Computed values

RhCo3 (space group P-6m2) was studied in MACE-MPA-0 (machine-learned potential), where its ΔH_f equals 0.1 eV/atom.
Within TM, LaFe3O4 (space group Pm-3n) is found to have a ΔH_f of -1.6 eV/atom.
tetragonal Ti2FeNi9 (space group P4/mmm) was studied in HSE06 hybrid DFT, where its ΔH_f equals -0.3 eV/atom.
Within r²SCAN+rVV10, orthorhombic HfRh5 (space group Cmmm) (remark: doubtful: it includes the strain energy of another functional's geometry) is found to have a ΔH_f of -0.5 eV/atom.
Ta2IrNi8 (space group C2/m) was studied in DFT (PBEsol), where its ΔH_f equals -0.3 eV/atom.
monoclinic Ge6S3Se2Te (space group Cm) was studied in r2SCAN meta-GGA (remark: doubtful: it includes the strain energy of another functional's geometry), where its ΔH_f equals -0.1 eV/atom.
rhombohedral Bi4S3 (space group R-3m) was studied in SevenNet-l3i5 (machine-learned potential) (remark: doubtful: it includes the strain energy of another functional's geometry), where its ΔH_f equals -0.2 eV/atom.
MgPd5Al2 (space group I4/mmm) was studied in r2SCAN meta-GGA, where its ΔH_f equals -0.8 eV/atom.
Within r2SCAN meta-GGA, tetragonal LuLiSn2 (space group P4/nmm) is found to have a ΔH_f of -0.4 eV/atom.
Within MS-B86bl, trigonal Au2SnP2 (space group P-3m1) (remark: doubtful: it includes the strain energy of another functional's geometry) is found to have a ΔH_f of 0.2 eV/atom.
Rb4CuAgP2 (space group Cm) was studied in PET-OMat-S (machine-learned potential), where its ΔH_f equals -0.3 eV/atom.
tetragonal NiGeTe2 (space group P4/nmm) was studied in r²SCAN+rVV10, where its ΔH_f equals 0.1 eV/atom.